| Compound | Symmetry | System | Method | Remark | Result |
|---|---|---|---|---|---|
| Fr2CuF5 | P4/mmm | - | BLYP+U | doubtful: the cell's symmetry or starting geometry may have kept it from a lower structure | density of states within about 0.4 eV of the Fermi level 0.115 states/eV per atom; spin polarisation near the Fermi level -46.17 % |
| CaHfSb2 | R-3m | - | DFT-HSE06 | - | density of states within about 0.4 eV of the Fermi level 0.159 states/eV per atom |
| Sc5Si3 | P6_3/mcm | As_Sc defect (8-fold site), 1-in-20 replacement | MS-B86bl | - | density of states within about 0.4 eV of the Fermi level 0.623 states/eV per atom |
| Ta3Nb2CrC6 | P3m1 | - | HSE12 | - | density of states within about 0.4 eV of the Fermi level 0.229 states/eV per atom; spin polarisation near the Fermi level -12.21 %; largest spin moment on one atom 2.551 μB |
| Hf3AlN2 | P6_3/mmc | - | r2SCAN+D3(BJ)-ATM | - | density of states within about 0.4 eV of the Fermi level 0.336 states/eV per atom |
| VW3 | Fm-3m | - | OFR2 | - | density of states within about 0.4 eV of the Fermi level 0.458 states/eV per atom |
| NbMo3As6 | Cm | - | DFT-HSE06 | - | density of states within about 0.4 eV of the Fermi level 0.325 states/eV per atom |
| V5Al2C3 | R-3m | neutral Vac_V defect (site 3 of 3), simulation box of 40 atoms | rev-vdW-DF2 | - | density of states within about 0.4 eV of the Fermi level 0.478 states/eV per atom |
| La2Pt3IrSn4 | C222 | neutral Sn vacancy (site 1 of 3), 30-atom cell | DFT-r2SCAN | - | density of states within about 0.4 eV of the Fermi level 0.596 states/eV per atom |
| Sc2TiRh5B2 | P4/mbm | Se substituting for B, 1 in 8 | DFT-HSE06 | - | density of states within about 0.4 eV of the Fermi level 0.215 states/eV per atom |
| Ti5NbAl6 | Immm | Zn substituting for Al (next to 4 Al, 2 Nb and 6 Ti), 1 in 18 | HISS | - | density of states within about 0.4 eV of the Fermi level 0.467 states/eV per atom |
| TaSi2 | P3_212 | Be_Si defect, 1-in-18 replacement | DFT-r2SCAN | - | density of states within about 0.4 eV of the Fermi level 0.261 states/eV per atom |
| Ti2VCN2 | I4mm | - | DFT (LDA) | - | density of states within about 0.4 eV of the Fermi level 0.480 states/eV per atom |
| Mg3Y3Ir2Zn | P31m | La_Y defect, 1-in-9 replacement | DFT-PBEsol | - | density of states within about 0.4 eV of the Fermi level 0.635 states/eV per atom |
| CsCl-type LaAg | Pm-3m | - | optB88-vdW | - | density of states within about 0.4 eV of the Fermi level 1.172 states/eV per atom |
| Zr4Pt2NiPd | Pm | - | DFT-r2SCAN | - | density of states within about 0.4 eV of the Fermi level 0.739 states/eV per atom; shear modulus (Hill average) 41.56 GPa; Young's modulus (Hill average) 114.8 GPa; energy of mixing from Zr2PtPd and Zr2PtNi in the Pmn21 structure 0.425 meV/atom; Poisson's ratio (Hill average) 0.382; longitudinal speed of sound in a polycrystal 4.584 km/s |
| LiNbO3-type LiReO3 | - | neutral Li_Re defect, simulation box of 40 atoms | r2SCAN+SOC | - | density of states within about 0.4 eV of the Fermi level 0.322 states/eV per atom |
| YIrGe | Pnma | - | HSEsol | - | density of states within about 0.4 eV of the Fermi level 0.256 states/eV per atom |
| La5Ni5Cu2 | C2/m | Sr substituting for La (11-fold site), 1 in 15 | DFT-PBEsol | - | density of states within about 0.4 eV of the Fermi level 0.680 states/eV per atom |
| CrIr | P-6m2 | Rh_Ir defect, 1-in-18 replacement | DFT-r2SCAN | - | density of states within about 0.4 eV of the Fermi level 0.903 states/eV per atom |
| K8Na3Tl13 | R-3m | Sr_K defect (12-fold site), 1-in-8 replacement | r2SCAN+SOC | - | density of states within about 0.4 eV of the Fermi level 0.222 states/eV per atom |
| HfPd6Ag | P4/mmm | Mg substituting for Ag, 1 in 4 | DFT-r2SCAN | - | density of states within about 0.4 eV of the Fermi level 0.713 states/eV per atom |
| Hf4ZrC4N | R3m | - | DFT-PBEsol | - | density of states within about 0.4 eV of the Fermi level 0.164 states/eV per atom |
| TiVRhGa | F-43m | Cu substituting for Rh, 1 in 8 | DFT-PBEsol | doubtful: the moment doesn't fit the electron count, so bands are partly filled on this k-mesh | density of states within about 0.4 eV of the Fermi level 0.569 states/eV per atom; spin polarisation near the Fermi level -46.54 %; net spin moment of the cell 22.19 μB; largest spin moment on one atom 2.171 μB |
| Zr2WMo3 | R-3m | - | vdW-DF3-opt1 | - | density of states within about 0.4 eV of the Fermi level 0.617 states/eV per atom |
| CuGaSnSiO6 | R3 | - | DFT-PBEsol | - | density of states within about 0.4 eV of the Fermi level 0.451 states/eV per atom; energy of mixing from CuGaSn2O6 and CuGaSi2O6 in the R3 structure -1.773 meV/atom |
| Ba2MnPt3Sn4 | P-4m2 | - | DFT-PBEsol | - | density of states within about 0.4 eV of the Fermi level 0.568 states/eV per atom; spin polarisation near the Fermi level -5.44 %; largest spin moment on one atom 3.649 μB |
| ScZrBi | I4/mmm | neutral Bi vacancy, 30-atom cell | DFT-PBEsol | - | density of states within about 0.4 eV of the Fermi level 1.033 states/eV per atom |
| PtNi3GeSi3 | R3 | Pd substituting for Pt, 1 in 4 | DFT-HSE06 | - | density of states within about 0.4 eV of the Fermi level 0.271 states/eV per atom |
| ScHfCoCu | F-43m | - | DFT-r2SCAN | - | density of states within about 0.4 eV of the Fermi level 0.575 states/eV per atom; spin polarisation near the Fermi level 6.93 %; largest spin moment on one atom 1.190 μB |
| LaTi2O6 | I-42m | - | DFT (LDA) | - | density of states within about 0.4 eV of the Fermi level 0.510 states/eV per atom |
| Nb6RhAu | Pm-3 | neutral Nb_Rh defect, simulation box of 32 atoms | DFT-r2SCAN | - | density of states within about 0.4 eV of the Fermi level 0.885 states/eV per atom |